Simulation summary

Task: estimate the PBEsol result for Bi_Mo at the 1/2⟨111⟩ edge dislocation in cubic Mo (Im-3m, #229) (b = 1/2⟨111⟩, line direction ⟨112⟩, slip plane (110), defect spacing of 7.7 Å along the line) (remark: the same calculation in r2SCAN missed its lab check in other metals).
Answer: binding energy to the dislocation (positive = attractive) 1.77 eV

Q: What does r2SCAN+rVV10 with HSE06 band edges give for Mo incorporated on the Ga sublattice in GaSb (remark: an unsure finite-size correction; spin-orbit coupling matters here, and is left out; less sure for a partly filled d or f shell)?
A: The transition level ε(1+/0) measured from the VBM is 0.38 eV and the transition level ε(1+/0) measured down from the CBM is 0.50 eV.

Task: estimate the DD-r2SCAN result for the O vacancy in monoclinic HfO2 (P21/c, #14) (3-coordinate O site, mean O–Hf bond length 2.08 Å, spin-only moments 1 μB (charge +1) and 0 μB (charge 0), charge 0 in a higher-lying local minimum).
Answer: transition level ε(1+/0) measured from the VBM 4.63 eV and transition level ε(1+/0) measured down from the CBM 1.95 eV

Task: estimate the PBEsol result for Y- and Nb-codoped o-ZrO2 (Pca2₁), Y at 6.25% and Nb at 6.25% of the cation sublattice (fully relaxed, one Zr28Y2Nb2O64 SQS, uniform switching through the tetragonal P4_2/nmc structure) (remark: not checked against measurements; probably an upper bound).
Answer: switching barrier Eb 31.1 meV per formula unit

Task: estimate the r2SCAN+rVV10 result for a free-standing (001) film of 6 cation layers cut from polar orthorhombic (Pca21) Hf0.5Zr0.5O2 (polar axis c, Hf and Zr in alternate planes, 1×2 cell, with 2 × (OH⁻ added on the positive face and H⁺ added on the negative face) per 53 Å² cell) (remark: not checked against measurements).
Answer: mean metal–ligand bond distance ⟨d⟩ in metal layer 1 numbered from the positive polar face 2.080 angstrom, mean metal–ligand bond distance ⟨d⟩ in metal layer 2 numbered from the positive polar face 2.141 angstrom, mean metal–ligand bond distance ⟨d⟩ in metal layer 3 numbered from the positive polar face 2.139 angstrom, mean metal–ligand bond distance ⟨d⟩ in metal layer 4 numbered from the positive polar face 2.137 angstrom, mean metal–ligand bond distance ⟨d⟩ in metal layer 5 numbered from the positive polar face 2.153 angstrom and mean metal–ligand bond distance ⟨d⟩ in metal layer 6 numbered from the positive polar face 2.084 angstrom

Q: What does HSE06 on r2SCAN geometries give for Ti on Si's site at the Si core of the basal 90° Shockley partial in SiC (P63mc) (4H polytype, Burgers vector 1/3⟨1-100⟩, line along ⟨11-20⟩, glide plane (0001), core structure: glide set, with the double-period reconstruction, one defect per 12.3 Å of line) (remark: the same calculation in r2SCAN missed its lab check in Si)?
A: The Eb to the dislocation (q = 0, Eb > 0 attractive) is 0.86 eV.

Task: estimate the LAK on r2SCAN geometries result for an O atom (neighbours Ga at 1.84 Å (which has 4 O), Ga at 1.88 Å (4 O), In at 2.24 Å (6 O); 3.07 Å from the defect) at an O vacancy holding one H (charge -1; as H on metal; the missing O was bonded to 1 In and 2 Zn; nearest metals Zn at 1.9 Å, In at 2.4 Å, Zn at 2.8 Å, Ga at 3.2 Å and Ga at 3.4 Å) in amorphous InGaZnO4 of low density (5.24 g/cm³) (remark: such values missed their lab check; a learned potential made the glass; metals trap two of the electrons, and in HSE06 such forms are almost never as stable as charge +1).
Answer: ¹⁷O NMR quadrupolar coupling parameter C_Q 4.11 MHz and asymmetry parameter of the nuclear quadrupole interaction 0.89

Task: estimate the PBEsol on rescaled r2SCAN geometries result for a freestanding (111) thin film (t = 1.13 nm) of cubic PtAl (P213, #198) (thickness: 16 atomic layers, surfaces: nonequivalent, top termination: Pt, cut 0.87 Å above the next Al layer) (remark: this method missed its lab check on elements' work functions).
Answer: work function Φ averaged over both faces 4.76 eV

Q: What does dielectric-dependent range-separated hybrid r2SCAN give for Re on Hf's site beside a vacancy of S in free-standing monolayer 1T-HfS2 (remark: such values missed their lab check)?
A: The transition level ε(0/1-) measured from the VBM is 2.28 eV, the transition level ε(0/1-) measured down from the CBM is 0.77 eV and the ε(0/-1) vs. vacuum is -5.21 eV.

Q: What does ωB97M-V//PBE0-D3(BJ) give for the gas-phase reaction AsH2(CF3) → AsH + CHF3 (remark: not checked against measurements)?
A: The reaction enthalpy at 298 K is 112.4 kJ mol⁻¹, the Gibbs energy change on reaction at 298 K and 1 bar is 70 kJ mol⁻¹, the Gibbs energy change on reaction at 500 K and 1 bar is 42 kJ mol⁻¹ and the Gibbs energy change on reaction at 700 K and 1 bar is 15 kJ mol⁻¹.

Q: What does HSE06 give for interstitial Ti in GaN (charge +3, spin 1/2, about Cs symmetry, nucleus: Ga with 4 N at 1.94 to 2.00 Å, 3.64 Å from the atom with the most spin, mean of 2 alike) (remark: the isotropic part lacks core polarization)?
A: The gallium-69 contact hyperfine constant is 10.4 MHz and the anisotropic part (A∥ − a_iso)/2 of the ⁶⁹Ga hyperfine interaction is 0.91 MHz.

Task: estimate the rev-vdW-DF2//r2SCAN+rVV10 result for the reaction C4H10O3P* + H2O → BuPO3H2 + OH* at a full inhibitor layer of butylphosphonic acid (bound by BuPO3H2 + OH* → PC4H10O3* + H2O; 0.7 per nm²) on methylated amorphous SiO2 with 2.8 Si-CH3/nm² and 1.4 OH/nm² (model of SiOCH) (1.45 nm² surface unit cell) (remark: r2SCAN+rVV10 missed its lab check on layers' densities and losses; one patch of a glass that a learned potential made; the slab may have a lower form).
Answer: reaction energy including product desorption, relative to the separated reactants 0.48 eV